First-principles data

With r²SCAN+rVV10, we obtain for VAgSrTe₃ (P2₁/m) a density of states within about 0.4 eV of the Fermi energy of 0.508 states/eV per atom, a spin polarisation near the Fermi level of 75.75 % and a largest local spin magnetic moment μ_spin of 2.299 μB. With r²SCAN, we obtain for Ni₂Hf₃Si₄ (C2/m) a density of states within about 0.4 eV of the Fermi energy of 0.342 states/eV per atom. Calculations on Au-site Co in A15 AuTa₃ (Pm3̄n) (1 in 8) with r²SCAN+rVV10 yield a density of states within about 0.4 eV of the Fermi energy of 1.048 states/eV per atom. Calculations on neutral antisite Ir on the Zn sublattice in ZnIr₇ (Fm3̄m) (32-atom cell) with r²SCAN+SOC (remark: doubtful) yield a density of states within about 0.4 eV of the Fermi energy of 0.840 states/eV per atom. Calculations on Co2NiCuAl4 (Amm2) with HSEsol yield a density of states within about 0.4 eV of the Fermi energy of 0.288 states/eV per atom. Calculations on neutral antisite Al on the Pt sublattice in AlPt₂Y (R3̄m) (32-atom cell) with GGA-PBEsol yield a density of states within about 0.4 eV of the Fermi energy of 0.462 states/eV per atom. Calculations on MoNb₂SnS₈ (P3m1) with rVV10 yield a density of states within about 0.4 eV of the Fermi energy of 0.389 states/eV per atom, a spin polarisation near the Fermi level of -7.46 % and a largest local spin magnetic moment μ_spin of 0.380 μB. With GGA-PBEsol, we obtain for Sn-site Pb in SnPd₇ (Fm3̄m) (1 in 4) a density of states within about 0.4 eV of the Fermi energy of 1.127 states/eV per atom.